compound & symmetry & case & functional & remark & result \\
\hline
monoclinic zirconia & P2_1/c & magnesium substituting for zirconium next to yttrium substituting for zirconium, charge 0, spin 1/2, about C1 symmetry, nucleus: O with 1 O at 1.32 Å, 1 Zr at 2.28 Å and 1 Y at 2.40 Å, 1.32 Å from the atom with the most spin & DD-PBE0 on HSE06 geometries & - & ¹⁷O A_iso -37.1 MHz; ¹⁷O anisotropic hfi parameter (A∥ − a)/2 -73.5 MHz; atomic spin population (Voronoi partitioning) 0.409 electrons \\
monoclinic gallium oxide & - & platinum substituting for gallium, charge 0, spin 1/2, on the Ga site with 6 O at a mean 2.00 Å, about C1 symmetry, nucleus: O with 3 Ga at 1.89 to 2.11 Å and 1 Pt at 2.06 Å, 2.06 Å from the atom with the most spin & DD-PBE0 on HSE06 geometries & - & ¹⁷O A_iso -12.6 MHz; ¹⁷O anisotropic hfi parameter (A∥ − a)/2 -2.90 MHz; ¹⁷O quadrupole coupling constant -3.32 MHz; atomic spin population (Voronoi partitioning) 0.013 electrons \\
alpha-Al2O3 & R-3c & C on O's site next to F on O's site, charge 0, spin 1/2, about C1 symmetry, nucleus: O with 4 Al at 1.84 to 1.97 Å, 2.86 Å from the atom with the most spin & DFT-HSE06 & - & ¹⁷O A_iso -13.2 MHz; ¹⁷O anisotropic hfi parameter (A∥ − a)/2 -3.32 MHz; ¹⁷O quadrupole coupling constant 2.41 MHz; EFG asymmetry (V_xx − V_yy)/V_zz 0.70; atomic spin population (Voronoi partitioning) 0.021 electrons; s contribution to the site's PAW-sphere spin magnetisation 0.002 electrons \\
polar orthorhombic hafnium oxide & Pca2_1 & fluorine substituting for oxygen next to magnesium substituting for hafnium, charge 0, spin 1/2, on the O site with 3 Hf at a mean 2.10 Å, about C1 symmetry, nucleus: O with 1 Mg at 2.10 Å and 2 Hf at 2.24 to 2.27 Å, with the most spin & DFT-HSE06 & this charge is never the stable one; the electron may be partly the host's own & ¹⁷O A_iso -47.0 MHz; ¹⁷O anisotropic hfi parameter (A∥ − a)/2 -126 MHz; ¹⁷O quadrupole coupling constant -14.4 MHz; EFG asymmetry (V_xx − V_yy)/V_zz 0.06; atomic spin population (Voronoi partitioning) 0.847 electrons; s contribution to the site's PAW-sphere spin magnetisation 0.012 electrons \\